DFT results

* 4H-SiC (P63mc), C on Si's site next to Mg on Si's site, 4H polytype, charge 0, spin 1, on the hexagonal site of Si and the quasi-cubic site of Si, about C1 symmetry, nucleus: C with 3 Si at 1.85 Å and 1 Mg at 2.17 Å, 3.15 Å from the atom with the most spin: r2SCAN on HSE06 geometries (remark: the ground state is unsure; in a test radical the isotropic part was over 25% off the all-electron value) ¹³C Fermi contact term a 30.9 MHz, ¹³C anisotropic hyperfine parameter b (A∥ = a + 2b) 20.2 MHz
* C (Fd-3m), pair made of a substitutional S atom and a substitutional Al atom, charge 0, spin 1/2, about Cs symmetry, nucleus: C with 4 C at 1.52 to 1.57 Å, 2.48 Å from the atom with the most spin, mean of 2 alike: HSE06 hybrid DFT ¹³C Fermi contact term a 31.5 MHz, ¹³C anisotropic hyperfine parameter b (A∥ = a + 2b) 0.97 MHz, Voronoi spin population of the atom 0.013 electrons, s-orbital spin population in the atom's PAW sphere 0.004 electrons